compound & symmetry & case & functional & remark & result \\
\hline
S-substitutional Mg in freestanding ML 2H-WS$_2$ & - & - & rev-vdW-DF2 & such values missed their lab check & transition level above valence band (0/-1) 1.61 eV; transition level below conduction band (0/-1) 0.25 eV; transition level relative to the vacuum level (0/-1) -4.32 eV \\
an extra Ca atom in silicon-rich hydrogenated amorphous silicon nitride (SiN:H) with 13% H & - & mean over cells' lowest sites & PBEsol on r2SCAN geometries & not checked against measurements; the glass is a bond-switching model; a charge between them is left out, as it didn't stay on the guest & transition level above valence band (+2/0) 0.99 eV \\
Cl adatom on a freestanding 2H-WTe$_2$ monolayer & - & - & r2SCAN+rVV10 with spin–orbit coupling & a carrier spreads over the cell; such values missed their lab check & transition level above valence band (+1/0) -0.32 eV; transition level below conduction band (+1/0) 1.18 eV; transition level relative to the vacuum level (+1/0) -4.91 eV; transition level above valence band (0/-1) 0.31 eV; transition level below conduction band (0/-1) 0.55 eV; transition level relative to the vacuum level (0/-1) -4.28 eV \\
vacancy of Pt beside an adatom of H in free-standing monolayer 1T-PtSe2 & - & - & r2SCAN+rVV10 & depends on the cell's size; an unsure charge correction; such values missed their lab check & transition level above valence band (+2/+1) -0.75 eV; transition level below conduction band (+2/+1) 2.32 eV; transition level relative to the vacuum level (+2/+1) -6.70 eV \\
α-Al$_2$O$_3$ & - & interstitial Pt, spin state with total moment 1 μB for defect charge +1 and 0 μB for defect charge 0 & DD-r2SCAN & - & transition level above valence band (+1/0) 5.09 eV; transition level below conduction band (+1/0) 5.06 eV \\
monoclinic HfO$_2$ & P2$_1$/c & interstitial Cu paired with S substituting for O, lowest-energy configuration for each charge state & r2SCAN & not checked against measurements & transition level above valence band (+1/-1) 3.95 eV; pressure coefficient of the transition level's height above the valence band (+1/-1) 47 meV/GPa; pressure coefficient of the transition level's depth below the conduction band (+1/-1) -41 meV/GPa \\
W-substitutional Lu in freestanding ML 2H-WSe$_2$ & - & - & dielectric-dependent range-separated hybrid r2SCAN & such values missed their lab check & transition level above valence band (+1/0) 0.17 eV; transition level below conduction band (+1/0) 2.41 eV; transition level relative to the vacuum level (+1/0) -5.60 eV; transition level above valence band (0/-1) 1.18 eV; transition level below conduction band (0/-1) 1.40 eV; transition level relative to the vacuum level (0/-1) -4.59 eV \\
ZrSiO$_4$ & I4$_1$/amd & interstitial Ru & r2SCAN with HSE06 band edges & a lower state may be missing; less sure for a partly filled d or f shell; the host's gap may be too narrow & transition level above valence band (0/-2) 4.94 eV; transition level below conduction band (0/-2) 1.51 eV \\
antimonselite (Sb$_2$Se$_3$) & - & interstitial Ta & DD-RSH-CAM & a lower state may be missing; the guest may have taken a host atom's site; spin-orbit coupling matters here, and is left out; less sure for a partly filled d or f shell; an unsure finite-size correction; this method missed its lab check & transition level above valence band (+5/+2) 0.71 eV; transition level below conduction band (+5/+2) 0.66 eV \\
α-quartz GeO$_2$ & - & O monovacancy paired with Hf substituting for Ge, lowest-energy configuration for each charge state & HSE06 & the pair may not be bound; its two charges lie on unlike sites or axes; not checked against measurements & transition level above valence band (+2/0) 3.31 eV \\
ZrHfO$_4$ & P2$_1$ & interstitial Co, chemically ordered alloy & HSE06 & a lower state may be missing; less sure for a partly filled d or f shell; the host's gap may be too narrow; this method missed its lab check & transition level above valence band (0/-2) 5.04 eV; transition level below conduction band (0/-2) 0.70 eV \\
B1 MgO & - & Mn substituting for Mg, spin state with total moment 3 μB for defect charge +2 and 4 μB for defect charge +1 & HISS & this method missed its lab check & transition level above valence band (+2/+1) 1.85 eV; transition level below conduction band (+2/+1) 5.96 eV \\
ZnGaInO$_4$ & P2/m & N substituting for O paired with Li substituting for Zn, cation-ordered structure, O site coordinated by 2 Ga + 2 Zn (mean distance 2.03 Å), total magnetic moment 1 μB for q = +1 and 0 μB for q = 0 & HSE06 & one charge is never the lowest (negative U) & transition level above valence band (+1/0) 1.59 eV; transition level below conduction band (+1/0) 1.43 eV \\
rhombohedral AlF$_3$ & - & interstitial Mn & r2SCAN with HSE06 band edges & a lower state may be missing; less sure for a partly filled d or f shell; the host's gap may be too narrow; the guest may have taken a host atom's site & transition level above valence band (+1/-1) 8.73 eV; transition level below conduction band (+1/-1) 1.78 eV \\
wurtzite AlN & - & interstitial H paired with Sc substituting for Al, spin state with total moment 1 μB for defect charge 0 and 0 μB for defect charge -1 & HISS & one charge is never the lowest (negative U); this method missed its lab check & transition level above valence band (0/-1) 2.42 eV; transition level below conduction band (0/-1) 4.19 eV \\
ZnMgO$_2$ & Pmc2$_1$ & interstitial Co, chemically ordered alloy & DD-RSH-CAM & a lower state may be missing; less sure for a partly filled d or f shell; the host's gap may be too wide; this method missed its lab check & transition level above valence band (+3/+2) 1.00 eV; transition level below conduction band (+3/+2) 4.73 eV; transition level above valence band (+2/0) 5.33 eV; transition level below conduction band (+2/0) 0.40 eV \\
fluorite CaF$_2$ & - & F monovacancy, spin state with total moment 1 μB for defect charge 0 and 0 μB for defect charge -1 & HSE06 & - & transition level above valence band (0/-1) 8.55 eV; transition level below conduction band (0/-1) 0.89 eV \\
BN & F$\bar{4}$3m & B monovacancy paired with Be substituting for B, lowest-energy configuration for each charge state & DD-r2SCAN & the spin is unsure; the pair may not be bound; not checked against measurements & transition level above valence band (0/-1) 1.38 eV; pressure coefficient of the transition level's height above the valence band (0/-1) -6 meV/GPa; pressure coefficient of the transition level's depth below the conduction band (0/-1) 10 meV/GPa \\
Zn_i in amorphous La$_2$Si$_2$O$_7$ & - & averaged over cells with only the lowest-energy site of each counted & PBEsol on r2SCAN geometries & not checked against measurements; a learned potential made the glass & transition level above valence band (+2/0) 3.11 eV \\
S-substitutional Si in freestanding ML GaS & - & - & r2SCAN+rVV10 & such values missed their lab check & transition level above valence band (0/-1) 1.76 eV; transition level below conduction band (0/-1) 1.05 eV; transition level relative to the vacuum level (0/-1) -4.74 eV; transition level above valence band (-1/-2) 2.96 eV; transition level below conduction band (-1/-2) -0.16 eV; transition level relative to the vacuum level (-1/-2) -3.53 eV \\
Si2CN4 & Aea2 & Ru on Si's site & G0W0@r2SCAN + r2SCAN relaxation energies & less sure for a partly filled d or f shell; the carriers may be the host's own; a charge may not be stable; the host's gap may be too narrow; not converged with the cell's size; not checked against measurements & transition level above valence band (-1/-2) 5.23 eV \\
zinc-blende GaP & - & antisite Ga on the P sublattice, lowest-energy configuration for each charge state & DD-r2SCAN & not checked against measurements & transition level above valence band (-1/-2) 1.23 eV; pressure coefficient of the transition level's height above the valence band (-1/-2) 5 meV/GPa; pressure coefficient of the transition level's depth below the conduction band (-1/-2) -23 meV/GPa \\
wurtzite GaN & P63mc & Mg on Ga's site next to Zn on Ga's site, in its lowest form at each charge & DD-r2SCAN & the pair may not be bound; its two charges lie on unlike sites or axes; not checked against measurements & transition level above valence band (-1/-2) 1.32 eV; pressure coefficient of the transition level's height above the valence band (-1/-2) 3 meV/GPa; pressure coefficient of the transition level's depth below the conduction band (-1/-2) 35 meV/GPa \\
4H-SiC & - & interstitial H paired with As substituting for Si, Si(h) site, total magnetization 0 μ_B (q = +2) and 1 μ_B (q = +1), metastable structure at q = +1 & r2SCAN & one charge is never the lowest (negative U); the pair isn't bound at some charges; this method missed its lab check & transition level above valence band (+2/+1) 1.57 eV; transition level below conduction band (+2/+1) 1.04 eV \\